crystal, space group, theory, result
In₃Pd₄Ti, "P4/mmm, no. 123", DFT (r2SCAN), imaginary part of the dielectric constant due to interband transitions at 3 eV 12; imaginary part of the dielectric constant due to interband transitions at 5 eV 8.8
GaMg₂BaGe, "I4mm, no. 107", DFT (r2SCAN), imaginary part of the dielectric constant due to interband transitions at 0.5 eV 10; imaginary part of the dielectric constant due to interband transitions at 0.75 eV 11; imaginary part of the dielectric constant due to interband transitions at 1 eV 19; imaginary part of the dielectric constant due to interband transitions at 1.25 eV 21; imaginary part of the dielectric constant due to interband transitions at 1.5 eV 21; imaginary part of the dielectric constant due to interband transitions at 2 eV 16
kappa-Mo₄Zr₉B, -, DFT (r2SCAN), imaginary part of the dielectric constant due to interband transitions at 0.5 eV 96; imaginary part of the dielectric constant due to interband transitions at 0.75 eV 66; imaginary part of the dielectric constant due to interband transitions at 1 eV 50; imaginary part of the dielectric constant due to interband transitions at 1.25 eV 40; imaginary part of the dielectric constant due to interband transitions at 1.5 eV 37; imaginary part of the dielectric constant due to interband transitions at 2 eV 30
telluropalladinite (Pd₉Te₄), -, DFT (r2SCAN), imaginary part of the dielectric constant due to interband transitions at 0.5 eV 85; imaginary part of the dielectric constant due to interband transitions at 0.75 eV 63; imaginary part of the dielectric constant due to interband transitions at 1 eV 49; imaginary part of the dielectric constant due to interband transitions at 1.25 eV 39; imaginary part of the dielectric constant due to interband transitions at 1.5 eV 28; imaginary part of the dielectric constant due to interband transitions at 2 eV 16
CoMnScSi₂, "I-4m2, no. 119", DFT (r2SCAN), imaginary part of the dielectric constant due to interband transitions at 0.5 eV 27; imaginary part of the dielectric constant due to interband transitions at 0.75 eV 31; imaginary part of the dielectric constant due to interband transitions at 1 eV 41; imaginary part of the dielectric constant due to interband transitions at 1.25 eV 27; imaginary part of the dielectric constant due to interband transitions at 1.5 eV 20; imaginary part of the dielectric constant due to interband transitions at 2 eV 18
ZnAu₉Mg₂, "P4/mmm, no. 123", DFT (r2SCAN), imaginary part of the dielectric constant due to interband transitions at 0.5 eV 67; imaginary part of the dielectric constant due to interband transitions at 0.75 eV 24; imaginary part of the dielectric constant due to interband transitions at 1 eV 11; imaginary part of the dielectric constant due to interband transitions at 1.25 eV 6.3; imaginary part of the dielectric constant due to interband transitions at 1.5 eV 4.3; imaginary part of the dielectric constant due to interband transitions at 2 eV 5.8
Al₈Pd₄La, "I4/mmm, no. 139", DFT (r2SCAN), imaginary part of the dielectric constant due to interband transitions at 0.5 eV 57; imaginary part of the dielectric constant due to interband transitions at 0.75 eV 33; imaginary part of the dielectric constant due to interband transitions at 1 eV 31; imaginary part of the dielectric constant due to interband transitions at 1.25 eV 29; imaginary part of the dielectric constant due to interband transitions at 1.5 eV 26; imaginary part of the dielectric constant due to interband transitions at 2 eV 20
Mg3Ga8, C2/m, DFT (r2SCAN), imaginary part of the dielectric constant due to interband transitions at 3 eV 11; imaginary part of the dielectric constant due to interband transitions at 5 eV 2.2
Pt₃Ni₄V, "I4/mmm, no. 139", DFT (r2SCAN), imaginary part of the dielectric constant due to interband transitions at 3 eV 14; imaginary part of the dielectric constant due to interband transitions at 5 eV 5.5
ZrErSb, "I4/mmm, no. 139", DFT (r2SCAN), imaginary part of the dielectric constant due to interband transitions at 3 eV 12; imaginary part of the dielectric constant due to interband transitions at 5 eV 10
TiIrO4, Cmmm, DFT (r2SCAN), imaginary part of the dielectric constant due to interband transitions at 0.5 eV 2.2; imaginary part of the dielectric constant due to interband transitions at 0.75 eV 6.8; imaginary part of the dielectric constant due to interband transitions at 1 eV 9.1; imaginary part of the dielectric constant due to interband transitions at 1.25 eV 1.6; imaginary part of the dielectric constant due to interband transitions at 1.5 eV 0.78; imaginary part of the dielectric constant due to interband transitions at 2 eV 3.7
MgCo2Sn4, R-3m, DFT (r2SCAN), imaginary part of the dielectric constant due to interband transitions at 0.5 eV 50; imaginary part of the dielectric constant due to interband transitions at 0.75 eV 43; imaginary part of the dielectric constant due to interband transitions at 1 eV 25; imaginary part of the dielectric constant due to interband transitions at 1.25 eV 21; imaginary part of the dielectric constant due to interband transitions at 1.5 eV 19; imaginary part of the dielectric constant due to interband transitions at 2 eV 14